Calculations on monoclinic InGa<sub>2</sub>AlSb<sub>3</sub>As (space group Cm, no. 8) with PBE+D3 (remark: doubtful: it includes the strain energy of another functional's geometry) yield a mixing energy relative to InGa<sub>2</sub>AlSb<sub>4</sub> and InGa<sub>2</sub>AlAs<sub>4</sub> in the Cm structure of 26.48 meV per atom.